## gas-phase ligand exchange Ru(C2H5)Cp(CO)2 + AlI3 → RuCpI(CO)2 + Al(C2H5)I2
ωB97X-D3(BJ) results
Ru–C bond distance (reacting bond, first reactant): 2.13 Å
Ru-C Mayer BO (reacting bond, reactant 1): 0.91
Ru Hirshfeld charge (first reactant): 0.33 e
Al–I bond length (reacting bond, second reactant): 2.43 Å
MBO(Al–I) for the reacting bond in the second reactant: 1.29
Al Hirshfeld charge (reactant 2): 0.35 e